Calculated properties

crystal	space group	functional	result
hexagonal SnRb2Si3O9	P63/m, #176	r2SCAN meta-GGA	depth of the electron polaron state below the conduction band minimum 2.35 eV; stabilization energy due to electron self-trapping 0.49 eV; small electron polaron binding energy on a metal or metalloid site 0.49 eV
monoclinic WZnO4	P2/c, #13	r2SCAN meta-GGA	depth of the electron polaron state below the conduction band minimum 0.68 eV; stabilization energy due to electron self-trapping 0.10 eV; small electron polaron binding energy on a metal or metalloid site 0.10 eV
orthorhombic Ge2SiO6	Ibam, #72	r2SCAN meta-GGA	depth of the electron polaron state below the conduction band minimum 2.36 eV; stabilization energy due to electron self-trapping 0.04 eV
ordered inverse spinel TiZn2O4	-	r2SCAN meta-GGA	depth of the electron polaron state below the conduction band minimum 1.07 eV; stabilization energy due to electron self-trapping 0.32 eV; Ti-site electron polaron level below the conduction band edge 1.07 eV